crystal; symmetry; case; theory; remark; calculated band gap [eV]
rhombohedral magnesium hafnium oxide (MgHfO3); R-3; (10-11) face, 13.1 Å thick; LDA; -; 3.65
Cr2NiB2; Immm; (010) surface, 10.8 Å film; HISS; -; 0.00
Ta2NbO6; P42/mnm; (101) surface, 8.6 Å film; SCAN+rVV10; -; 0.32
Bi2SSeI2; Pm; sheet, 2 layers; HSEsol; -; 2.01
hexagonal indium aluminum carbide (InAl2C); P63/mmc; (10-10) face, 10.8 Å thick; HSE06; -; 0.00
rhombohedral Ba-La-Co compound BaLa2Co; R3m; (11-20) face, 6.1 Å thick; PBEsol; -; 0.00
trigonal Pd-Cu-Al compound Pd2CuAl3; P-3m1; -; HSE06; -; 0.00
tetragonal BeGeTe4Tl2; I-42m; (001) face, 9.8 Å thick; HSEsol; -; 0.66
monoclinic Ta-Ag compound Ta8Ag; C2/m; -; HSE06; -; 0.00
Ti3Ir2Ge3; P-62m; -; r2SCAN; -; 0.00
cubic Mg-Pd-Au-Zn compound MgPdAuZn; F-43m; (110) face, 11.1 Å thick; r²SCAN+SOC; -; 0.00
Ge3S2Se4; -; 2D sheet; HSE06; doubtful: the result may owe much to the strain of another method's geometry; 0.19
tetragonal Pt-Au-Zn compound Pt3AuZn2; P4/mmm; (110) face, 8.0 Å thick; PBEsol; -; 0.00
orthorhombic titanium sulfide (TiS5); Cmcm; 2D sheet, layer count 3; rVV10; -; 0.00
orthorhombic Ca-Zn compound Ca3Zn; Pnma; (010) face, 14.9 Å thick; r2SCAN; -; 0.00
orthorhombic Cd2S4SeZn3; Imm2; (100) face, 7.9 Å thick; HSE06; -; 2.87